DFT results

Ir$_4$Cu$_3$O$_{12}$ [Im$\bar{3}$, #204], neutral Cu-on-Ir antisite defect, 38-atom cell / r2SCAN / DOS near E$_F$ (about ±0.4 eV) 0.661 states/eV per atom
Sr$_2$PtNi$_3$Sb$_4$ [P$\bar{4}$m2, #115] / HSE06 / DOS near E$_F$ (about ±0.4 eV) 0.426 states/eV per atom
LiCu3MnSe4 [P-43m], neutral Mn vacancy, 36-atom cell / PBEsol / DOS near E$_F$ (about ±0.4 eV) 0.587 states/eV per atom / spin polarization ratio near the Fermi energy 37.70 % / total magnetic moment per cell 7.981 μ_B / maximum site-projected spin moment 2.891 μ_B
TiNb$_2$Ru$_3$ [P4/mmm, #123], Ta-for-Ti substitution, 1 in 4 / optB88-vdW / DOS near E$_F$ (about ±0.4 eV) 0.962 states/eV per atom